| crystal | symmetry | functional | result |
|---|---|---|---|
| CrO8P2Th | P-1, No. 2 | r2SCAN+U | largest atom-resolved magnetic moment 3.16 μ_B; net magnetization 0.00 T; energy of the lowest non-ferromagnetic order relative to the ferromagnetic state -1 meV per magnetic atom |
| FeP2U2 | P63/mmc, No. 194 | DFT-PBE | largest atom-resolved magnetic moment 1.32 μ_B; net magnetization 0.00 T; absolute value of the spin polarization at EF 0.0 % |